Compound, Case, Functional, Remark, Transition level below conduction band (0/-2) [eV]
O interstitial in amorphous InGaZnO4, "at a site where it rests at charge 0 as a peroxide ion, with O bonded to In at 2.24 Å, In at 2.25 Å, In at 2.30 Å, and O bonded to Ga at 2.09 Å, Ga at 2.32 Å", DFT-HSE06, "a learned potential made the glass; not checked against measurements, and a related check on crystals missed; the RPA puts such levels lower in energy; one site in one model", 1.06